{"compound": "amorphous form of InGaZnO4", "system": "O atom (neighbours Ga at 1.96 Å (which has 6 O), In at 2.10 Å (6 O), In at 2.14 Å (5 O); 2.59 Å from the defect) at interstitial H (charge -1; as H on metal; nearest metals In at 1.8 Å, In at 1.8 Å, Ga at 2.7 Å, Ga at 3.1 Å and In at 3.2 Å)", "method": "LAK on r2SCAN geometries", "remark": "such values missed their lab check; a learned potential made the glass; usually not the lowest form at this charge", "quadrupole coupling C_Q of ¹⁷O [MHz]": 4.69, "field-gradient asymmetry η": 0.24}